CaTi<sub>2</sub>O<sub>5</sub> in P-1, no. 2; SevenNet-0 (machine-learned potential) (remark: without LO-TO splitting); highest-frequency Γ mode without LO–TO splitting 813 1/cm
HfMoSi in P-62m, no. 189; PET-OMat-S (machine-learned potential) (remark: without LO-TO splitting); highest-frequency Γ mode without LO–TO splitting 404 1/cm
Mo<sub>2</sub>CoGe in F-43m, no. 216; SevenNet-0 (machine-learned potential) (remark: without LO-TO splitting); highest-frequency Γ mode without LO–TO splitting 125 1/cm
In<sub>2</sub>Al<sub>4</sub>As<sub>5</sub>P in P3m1, no. 156; SOGGA (remark: without LO-TO splitting); highest-frequency Γ mode without LO–TO splitting 427 1/cm
Sr₂AsBr in #166; HISS (remark: without LO-TO splitting); highest-frequency Γ mode without LO–TO splitting 162 1/cm
BaLa<sub>5</sub>Te<sub>8</sub> in I-4, no. 82; DFT (PBEsol) (remark: without LO-TO splitting); highest-frequency Γ mode without LO–TO splitting 132 1/cm
Ge5Si4C in Imm2; MACE-MPA-0 (machine-learned potential) (remark: without LO-TO splitting); highest-frequency Γ mode without LO–TO splitting 504 1/cm
Ag<sub>2</sub>CdBr<sub>2</sub>I<sub>2</sub> in P1, no. 1; PET-OMat-S (machine-learned potential) (remark: without LO-TO splitting); highest-frequency Γ mode without LO–TO splitting 156 1/cm
Mn<sub>5</sub>Ge in R32, no. 155; r2SCAN meta-GGA (remark: not the ground state; doubtful; without LO-TO splitting); highest-frequency Γ mode without LO–TO splitting 271 1/cm
LiFe<sub>3</sub>C in Pm-3m, no. 221; DFT (PBEsol) (remark: without LO-TO splitting); highest-frequency Γ mode without LO–TO splitting 730 1/cm
Ta<sub>2</sub>Pd<sub>3</sub>Pt<sub>3</sub> in Pmmm, no. 47; DFT (PBEsol) (remark: without LO-TO splitting); highest-frequency Γ mode without LO–TO splitting 205 1/cm
NbVN in P4/nmm, no. 129; HSE06 hybrid DFT (remark: without LO-TO splitting); highest-frequency Γ mode without LO–TO splitting 569 1/cm
PdTl<sub>6</sub> in P4/mmm, no. 123; HSE06 hybrid DFT (remark: without LO-TO splitting); highest-frequency Γ mode without LO–TO splitting 109 1/cm
B2 IrAl in Pm-3m, no. 221, at 8 GPa; r2SCAN meta-GGA (remark: without LO-TO splitting); highest-frequency Γ mode without LO–TO splitting 317 1/cm
Cu<sub>2</sub>ZnGaTe<sub>4</sub> in I-4, no. 82; DFT (PBEsol) (remark: without LO-TO splitting); highest-frequency Γ mode without LO–TO splitting 199 1/cm
ZnBi<sub>2</sub>PbO<sub>6</sub> in R3, no. 146; MACE-MPA-0 (machine-learned potential) (remark: without LO-TO splitting); highest-frequency Γ mode without LO–TO splitting 558 1/cm